## GeSiO4 (I41md), -2% uniaxial strain along [110]
r2SCAN results
mean transverse strain ε_trans: 0.602 %

## alpha-quartz SiO2 (P3221), +1% uniaxial strain along [0001]
r2SCAN results
mean transverse strain ε_trans: -0.111 %

## LaNbO4 (I41/a), -3% uniaxial strain along [001]
r2SCAN results
mean transverse strain ε_trans: 0.705 %

## α-B, +0.75% [11-20] uniaxial strain
r2SCAN results
mean transverse strain ε_trans: -0.112 %

## SnMgSe2 (#186), +0.8% [1-100] uniaxial strain
r2SCAN+rVV10 results
mean transverse strain ε_trans: -0.290 %

## MgMoN2 (P63/mmc), -1% uniaxial strain along [0001]
r2SCAN results
mean transverse strain ε_trans: 0.123 %

## MgNaAgSnS4 (I-4), +2.4% uniaxial strain along [001]
r2SCAN results
mean transverse strain ε_trans: -0.982 %

## Cs2AgAuTe2 (P-6m2), -0.5% uniaxial strain along [0001]
r2SCAN results
mean transverse strain ε_trans: 0.059 %

## MgSO4 (I-4), -0.5% uniaxial strain along [001]
HSE06 results
mean transverse strain ε_trans: 0.240 %

## SnGe6C (#156), +0.75% [0001] uniaxial strain
r2SCAN results
mean transverse strain ε_trans: -0.126 %

## 10H-SiC (#156), +1% [0001] uniaxial strain
r2SCAN results
mean transverse strain ε_trans: -0.075 %

## TiCoSi (#189), -1.2% [11-20] uniaxial strain
r2SCAN results
mean transverse strain ε_trans: 0.333 %

## 3R-CuInO2, +1% [0001] uniaxial strain
r2SCAN results
mean transverse strain ε_trans: -0.404 %

## ReB2-type RuB2, +2% [0001] uniaxial strain
r2SCAN results
mean transverse strain ε_trans: -0.484 %

## CsK4CuO2Se (P4/mmm), +0.75% uniaxial strain along [001]
r2SCAN results
mean transverse strain ε_trans: -0.193 %

## AlBAs2 (#115), +1.6% [001] uniaxial strain
r2SCAN results
mean transverse strain ε_trans: -0.427 %

## Sc2ZnSnO6 (#146), -2% [0001] uniaxial strain
r2SCAN results
mean transverse strain ε_trans: 0.490 %

## MnIn (#191), -2% [11-20] uniaxial strain
r2SCAN results
mean transverse strain ε_trans: 0.412 %

## RbPtO6Cl (P312), -1% uniaxial strain along [0001]
r2SCAN results
mean transverse strain ε_trans: 0.073 %

## InAl2N3 (#164), +3% [1-100] uniaxial strain
r2SCAN results
mean transverse strain ε_trans: -0.624 %

## Y2Sc2AlN5 (R3m), +1% uniaxial strain along [1-100]
HSE06 results
mean transverse strain ε_trans: -0.247 %

## YHBrI (P63mc), -2% uniaxial strain along [0001]
HSE06+D3 results
mean transverse strain ε_trans: 0.082 %

## TiIrCoGe (#119), +1% [001] uniaxial strain
r2SCAN results
mean transverse strain ε_trans: -0.321 %

## RuAlCl6 (#166), -1% [0001] uniaxial strain
r2SCAN+rVV10 results
remark: not the ground state
mean transverse strain ε_trans: 0.268 %

## rhombohedral Bi, +1.5% [1-100] uniaxial strain
r2SCAN results
mean transverse strain ε_trans: -0.619 %

## Mg3Zn2S3Se2 (#160), -1.5% [1-100] uniaxial strain
PBEsol results
mean transverse strain ε_trans: 0.501 %

## B4PAsSb2 (#160), -1% [11-20] uniaxial strain
HSE06 results
mean transverse strain ε_trans: 0.138 %

## WMo3Se8 (#187), +0.75% [11-20] uniaxial strain
r2SCAN+D3(BJ) results
mean transverse strain ε_trans: -0.149 %

## LaCr2Si2C (P4/mmm), -1% uniaxial strain along [001]
r2SCAN results
mean transverse strain ε_trans: 0.157 %

## MgCdZnO3 (#156), -1.5% [1-100] uniaxial strain
r2SCAN results
mean transverse strain ε_trans: 0.546 %

## Mg4SSe2Te (#115), -0.8% [110] uniaxial strain
r2SCAN results
mean transverse strain ε_trans: 0.339 %

## scheelite-type YVO4 (I41/a), -1% uniaxial strain along [001]
r2SCAN results
mean transverse strain ε_trans: 0.274 %